First-principles data

At the GGA-PBEsol level, the (010) surface plane of orthorhombic Ru1 Ti2 (space group Cmcm) (6.6-Å-thick slab) shows an average DOS within approximately ±0.2 eV of the Fermi level of 1.484 states/eV per atom.
According to r²SCAN, hexagonal Al2 Ca1 Pd4 Y1 (space group P6̄m2) has an average DOS within approximately ±0.2 eV of the Fermi level of 0.493 states/eV per atom.
At the r²SCAN level, the (100) surface plane of orthorhombic C1 Hf1 Ti2 (space group Cmmm) (11.4-Å-thick slab) shows an average DOS within approximately ±0.2 eV of the Fermi level of 0.942 states/eV per atom.
According to N12, tetragonal Au1 Cu4 Y5 (space group P4/mmm) has an average DOS within approximately ±0.2 eV of the Fermi level of 0.615 states/eV per atom.
At the r²SCAN level, the (010) surface plane of monoclinic Bi3 Sb1 Te2 (space group C2/c) (7.0-Å-thick slab) shows an average DOS within approximately ±0.2 eV of the Fermi level of 0.435 states/eV per atom.
At the HSE level, PdNi3 (space group C2/m) (remark: doubtful: the cells may be in different spin or electronic states, so their differences needn't come from the stated change) shows an average DOS within approximately ±0.2 eV of the Fermi level of 0.254 states/eV per atom, a degree of spin polarisation around EF of -10.29 % and a max. atomic spin moment ms of 1.097 Bohr magnetons.
According to HISS, the (100) surface of Sc4SbTe3 (space group I4/mmm) (8.7 Å film) has an average DOS within approximately ±0.2 eV of the Fermi level of 0.462 states/eV per atom.
According to optB88-vdW, a (001)-oriented film of Mg2 Zn1 Zr2 (film thickness ~10 Å, plane indexed on the ordered lattice, In replacing the outermost Mg atoms) has an average DOS within approximately ±0.2 eV of the Fermi level of 1.134 states/eV per atom.
According to r2SCAN+SOC, the (100) surface plane of tetragonal Au1 Ga1 Mg2 Sr1 (space group I4mm) (8.9-Å-thick slab) has an average DOS within approximately ±0.2 eV of the Fermi level of 0.678 states/eV per atom.
According to GGA-PBEsol, the (110) surface of B19 TiPt (space group Pmma) (7.1 Å film) has an average DOS within approximately ±0.2 eV of the Fermi level of 0.910 states/eV per atom.
According to HSE, the (001) surface plane of rock salt thorium monocarbide (space group Fm3̄m) (7.9-Å-thick slab) has an average DOS within approximately ±0.2 eV of the Fermi level of 0.166 states/eV per atom.
According to GGA-PBEsol, the (11-20) surface of Ti2AgCu3 (space group P3m1) (6.7 Å film) has an average DOS within approximately ±0.2 eV of the Fermi level of 0.901 states/eV per atom.